Calculated properties

With ωB97X-D3(BJ), we obtain for the transition state of the gas-phase protolysis Ni(CH2CHCH2)Cp + HCOOH → Ni(CH2CHCH2)(HCOO) + CpH (reaction path with spin multiplicity 1) an abs(ν_imag) of 1467 1/cm and a Hirshfeld charge of the first reactant fragment of 0.07 e.

With ωB97X-D3(BJ), we obtain for the transition state of the gas-phase ligand exchange TiCpCl3 + AlH3 → TiHCpCl2 + AlH2Cl (reaction step 2 of 2 on the singlet potential energy surface) an abs(ν_imag) of 53 1/cm, an internuclear distance R(Ti–Al) of the additional bond between the two reactant fragments of 3.26 Å, a MBO of the extra Ti–Al bond between the two reactants of 0.22 and a Hirshfeld charge of the first reactant fragment of 0.10 e.

Calculations on the transition state for gas-phase ligand exchange between MoOCl3 and Si2H6 to give MoH(O)Cl2 and SiH3SiH2Cl (on the doublet surface) with ωB97X-D3(BJ) yield an abs(ν_imag) of 230 1/cm, an internuclear distance R(Mo–Si) of the additional bond between the two reactant fragments of 3.10 Å, a MBO of the extra Mo–Si bond between the two reactants of 0.25, a Hirshfeld charge of the first reactant fragment of -0.07 e and an integrated spin density on the atoms of reactant 1 of 0.99.

Calculations on the transition state of the gas-phase abstraction Ru(cymene)(tmm) + OH → Ru(cyclo[C(CH(CH3)2)CHCHC(CH2)CHCH])(tmm) + H2O (doublet path; cymene: p-cymene, tmm: trimethylenemethane) with ωB97X-D3(BJ) yield an abs(ν_imag) of 1525 1/cm, an internuclear distance R(Ru–O) of the additional bond between the two reactant fragments of 2.15 Å, a MBO of the extra Ru–O bond between the two reactants of 0.45, a Hirshfeld charge of the first reactant fragment of 0.16 e and an integrated spin density on the atoms of reactant 1 of 0.93.

With ωB97X-D3(BJ), we obtain for the gas-phase protonolysis TS for IrF6 + HN(CH3)2 → Ir(N(CH3)2)F5 + HF (on the doublet surface) (remark: spin-contaminated) an abs(ν_imag) of 250 1/cm, a Hirshfeld charge of the first reactant fragment of -0.43 e and an integrated spin density on the atoms of reactant 1 of 1.88.

Calculations on the transition state of the gas-phase abstraction Cu(iPr-amd) + CH3 → Cu(CH3CH(CH3)NC(CH2)NCH(CH3)CH3) + CH4 (doublet path; iPr-amd: N,N'-diisopropylacetamidinate) with ωB97X-D3(BJ) yield an abs(ν_imag) of 1752 1/cm, a Hirshfeld charge of the first reactant fragment of -0.01 e and an integrated spin density on the atoms of reactant 1 of 0.47.

Calculations on the transition state for gas-phase ligand exchange between BCl3 and AlI3 to give BCl2I and AlClI2 (reaction step 1 of 2 on the singlet potential energy surface) with ωB97X-D3(BJ) yield an abs(ν_imag) of 106 1/cm and a Hirshfeld charge of the first reactant fragment of 0.10 e.

Calculations on the gas-phase transition state leading from H2O + SiH(NH2)3 to H2 + Si(OH)(NH2)3 (singlet path; second reactant: a molecular model of a hydride on nitride; surface modeled: silicon nitride) with ωB97X-D3(BJ) yield an abs(ν_imag) of 984 1/cm, an internuclear distance R(H–Si) of the additional bond between the two reactant fragments of 1.91 Å, a MBO of the extra H–Si bond between the two reactants of 0.15 and a Hirshfeld charge of the first reactant fragment of 0.10 e.

With ωB97X-D3(BJ), we obtain for the transition state of the gas-phase protolysis TiI4 + (CH3)2NNH2 → Ti(CH3N(CH3)NH)I3 + HI (singlet path) an abs(ν_imag) of 37 1/cm and a Hirshfeld charge of the first reactant fragment of -0.44 e.

Calculations on the transition state of the gas-phase reaction Si(CH3)3(NHSi(CH3)3) + SiH(NH2)3 → SiH(CH3)3 + Si(CH3)3(NHSi(NH2)3) (singlet path; second reactant: a molecular model of a hydride on nitride; surface modeled: silicon nitride) with ωB97X-D3(BJ) yield an abs(ν_imag) of 168 1/cm and a Hirshfeld charge of the first reactant fragment of -0.01 e.

With ωB97X-D3(BJ), we obtain for the [Si(OCH3)3(CH2CH2CH3)···cyclo-(OSiH2OSiH2OSiH2)]‡ transition state on the gas-phase pathway to Si(OCH3)2(CH2CH2CH3)(OSiH2OSiH2OSiH2OCH3) (singlet path, step 1 of 2; second reactant: a molecular model of a siloxane ring of three Si; surface modeled: silica) an abs(ν_imag) of 71 1/cm, an internuclear distance R(O–Si) of the additional bond between the two reactant fragments of 2.01 Å, a MBO of the extra O–Si bond between the two reactants of 0.42 and a Hirshfeld charge of the first reactant fragment of 0.18 e.

Calculations on the transition state for the gas-phase silylation reaction RhCl3 + SiH4 → Rh(SiH3)Cl2 + HCl (triplet channel) with ωB97X-D3(BJ) yield an abs(ν_imag) of 474 1/cm, an internuclear distance R(Rh–H) of the additional bond between the two reactant fragments of 1.54 Å, a MBO of the extra Rh–H bond between the two reactants of 0.62, an internuclear distance R(Cl–Si) of the additional bond between the two reactant fragments of 2.91 Å, a MBO of the extra Cl–Si bond between the two reactants of 0.12 and a Hirshfeld charge of the first reactant fragment of -0.14 e.

With ωB97X-D3(BJ), we obtain for the transition state of the gas-phase ligand exchange SiH2I2 + SiH2Cl2 → SiH2ClI + SiH2ClI (reaction path with spin multiplicity 1) an abs(ν_imag) of 93 1/cm and a Hirshfeld charge of the first reactant fragment of 0.19 e.

Calculations on the transition state of the gas-phase reaction Hf(CH3O)(MeCp)2(CH3) + Si(OH)(NH2)3 → Hf(OSi(NH2)3)(CH3O)(MeCp)2 + CH4 (singlet path; second reactant: a molecular model of a silanol on nitride; surface modeled: silicon nitride) with ωB97X-D3(BJ) yield an abs(ν_imag) of 554 1/cm, an internuclear distance R(Hf–H) of the additional bond between the two reactant fragments of 2.19 Å, a MBO of the extra Hf–H bond between the two reactants of 0.14 and a Hirshfeld charge of the first reactant fragment of 0.02 e.

Calculations on the transition state for gas-phase ligand exchange between TiF4 and Zn(C2H5)2 to give Ti(C2H5)F3 and Zn(C2H5)F (reaction path with spin multiplicity 1) with ωB97X-D3(BJ) yield an abs(ν_imag) of 59 1/cm, an internuclear distance R(Ti–Zn) of the additional bond between the two reactant fragments of 2.78 Å, a MBO of the extra Ti–Zn bond between the two reactants of 0.13 and a Hirshfeld charge of the first reactant fragment of -0.23 e.

Calculations on the transition state of the gas-phase reaction Hf(CH3)2Cp2 + cyclo[NHSiH2NHSiH2] → Hf(NHSiH2NHSiH2CH3)(CH3)Cp2 (singlet path; second reactant: a molecular model of a silazane ring of two Si; surface modeled: silicon nitride) with ωB97X-D3(BJ) yield an abs(ν_imag) of 148 1/cm, an internuclear distance R(Hf–Si) of the additional bond between the two reactant fragments of 3.25 Å, a MBO of the extra Hf–Si bond between the two reactants of 0.17 and a Hirshfeld charge of the first reactant fragment of 0.04 e.

Calculations on the transition state of the gas-phase reaction Hf(CH3)2Cp2 + B(OH)(OSiH3)2 → Hf(OB(OSiH3)2)(CH3)2Cp + CpH (singlet path; second reactant: a molecular model of boron's hydroxyl; surface modeled: silica) with ωB97X-D3(BJ) yield an abs(ν_imag) of 1254 1/cm and a Hirshfeld charge of the first reactant fragment of 0.07 e.

Calculations on the transition state of the gas-phase oxidative addition IrCp(CO) + SiH2Cl2 → IrH(SiHCl2)Cp(CO) (triplet channel) with ωB97X-D3(BJ) yield an abs(ν_imag) of 83 1/cm, a Hirshfeld charge of the first reactant fragment of 0.09 e and an integrated spin density on the atoms of reactant 1 of 1.77.

With ωB97X-D3(BJ), we obtain for the gas-phase insertion TS for SiH4 + GeH2 → GeH3SiH3 (reaction path with spin multiplicity 1) an abs(ν_imag) of 436 1/cm and a Hirshfeld charge of the first reactant fragment of 0.05 e.

With ωB97X-D3(BJ), we obtain for the transition state for the gas-phase silylation reaction MoCl5 + SiHCl3 → Mo(SiCl3)Cl4 + HCl (on the doublet surface) an abs(ν_imag) of 606 1/cm, an internuclear distance R(Mo–H) of the additional bond between the two reactant fragments of 1.91 Å, a MBO of the extra Mo–H bond between the two reactants of 0.20, a Hirshfeld charge of the first reactant fragment of -0.09 e and an integrated spin density on the atoms of reactant 1 of 1.04.

With ωB97X-D3(BJ), we obtain for the transition state of the gas-phase ligand exchange In(CH3)3 + SiH3N(CH3)2 → In(N(CH3)2)(CH3)2 + SiH3CH3 (reaction path with spin multiplicity 1) an abs(ν_imag) of 313 1/cm, an internuclear distance R(In–Si) of the additional bond between the two reactant fragments of 3.01 Å, a MBO of the extra In–Si bond between the two reactants of 0.12 and a Hirshfeld charge of the first reactant fragment of 0.09 e.

Calculations on the transition state of the gas-phase protolysis Si(CH3)4 + HCl → SiCl(CH3)3 + CH4 (singlet path) with ωB97X-D3(BJ) yield an abs(ν_imag) of 312 1/cm, an internuclear distance R(Si–H) of the additional bond between the two reactant fragments of 1.85 Å, a MBO of the extra Si–H bond between the two reactants of 0.17 and a Hirshfeld charge of the first reactant fragment of 0.36 e.

With ωB97X-D3(BJ), we obtain for the abstraction transition state of WOCl4(g) + H(g) → WOCl3(g) + HCl(g) (on the doublet surface) an abs(ν_imag) of 687 1/cm, a Hirshfeld charge of the first reactant fragment of -0.03 e and an integrated spin density on the atoms of reactant 1 of 0.28.

With ωB97X-D3(BJ), we obtain for the first-order saddle point on the gas-phase protolysis pathway from SiBr4 + N2H4 to SiBr3NHNH2 + HBr (reaction path with spin multiplicity 1) an abs(ν_imag) of 114 1/cm and a Hirshfeld charge of the first reactant fragment of -0.30 e.

Calculations on the TS of the oxidative addition Ir(CH2CHCH2)(CO)2(g) + SiH2Cl2(g) → Ir(CH2CHCH2)(SiH2Cl)Cl(CO)2(g) (reaction path with spin multiplicity 1) with ωB97X-D3(BJ) yield an abs(ν_imag) of 136 1/cm and a Hirshfeld charge of the first reactant fragment of 0.12 e.

Calculations on the transition state of the gas-phase oxidative addition Ir(acac)(CO)2 + NH3 → IrH(acac)(NH2)(CO)2 (singlet path; acac: acetylacetonate) with ωB97X-D3(BJ) yield an abs(ν_imag) of 1329 1/cm and a Hirshfeld charge of the first reactant fragment of 0.01 e.

With ωB97X-D3(BJ), we obtain for the transition state of the gas-phase silylation AlH(CH3)2 + SiHCl3 → AlH(SiCl3)(CH3) + CH4 (singlet path) an abs(ν_imag) of 1327 1/cm, an internuclear distance R(Al–H) of the additional bond between the two reactant fragments of 1.67 Å, a MBO of the extra Al–H bond between the two reactants of 0.28 and a Hirshfeld charge of the first reactant fragment of 0.05 e.

With ωB97X-D3(BJ), we obtain for the first-order saddle point on the gas-phase protolysis pathway from WOF4 + N2H4 to WO(NH2NH)F3 + HF (reaction path with spin multiplicity 1) an abs(ν_imag) of 507 1/cm and a Hirshfeld charge of the first reactant fragment of -0.39 e.

With ωB97X-D3(BJ), we obtain for the transition state of the gas-phase reaction Hf(N(CH3)2)3Cp + Si(NH2)4 → Hf(NHSi(NH2)3)(N(CH3)2)2Cp + HN(CH3)2 (singlet path; second reactant: a molecular model of an amino group; surface modeled: silicon nitride) (remark: another of the model's groups binds in the highest saddle, which may lie too low) an abs(ν_imag) of 1084 1/cm, an internuclear distance R(Hf–N) of the additional bond between the two reactant fragments of 2.42 Å, a MBO of the extra Hf–N bond between the two reactants of 0.50, an internuclear distance R(Hf–Si) of the additional bond between the two reactant fragments of 3.11 Å, a MBO of the extra Hf–Si bond between the two reactants of 0.15 and an internuclear distance R(Hf–H) of the additional bond between the two reactant fragments of 2.33 Å.

With ωB97X-D3(BJ), we obtain for the transition state of the gas-phase reaction MoOF4 + Si(OOH)(OSiH3)3 → MoO(OOSi(OSiH3)3)F3 + HF (singlet path; second reactant: a molecular model of a hydroperoxide; surface modeled: silica) (remark: another of the model's groups binds in the highest saddle, which may lie too low) an abs(ν_imag) of 570 1/cm, an internuclear distance R(Mo–O) of the additional bond between the two reactant fragments of 2.14 Å, a MBO of the extra Mo–O bond between the two reactants of 0.36 and a Hirshfeld charge of the first reactant fragment of -0.12 e.

With ωB97X-D3(BJ), we obtain for the transition state of the gas-phase protolysis Ru(EtCp)2 + HCOOH → Ru(EtCp)(HCOO) + EtCpH (singlet path; EtCpH: 1-ethylcyclopentadiene) an abs(ν_imag) of 327 1/cm and a Hirshfeld charge of the first reactant fragment of 0.56 e.

Calculations on the transition state of the gas-phase ligand exchange Ta((CH3)3CN)(N(CH3)2)3 + AlH3 → TaH((CH3)3CN)(N(CH3)2)2 + AlH2(N(CH3)2) (reaction step 2 of 2 on the singlet potential energy surface) with ωB97X-D3(BJ) yield an abs(ν_imag) of 215 1/cm, an internuclear distance R(Ta–Al) of the additional bond between the two reactant fragments of 2.74 Å, a MBO of the extra Ta–Al bond between the two reactants of 0.27, an internuclear distance R(N–Al) of the additional bond between the two reactant fragments of 2.47 Å, a MBO of the extra N–Al bond between the two reactants of 0.27 and a Hirshfeld charge of the first reactant fragment of 0.15 e.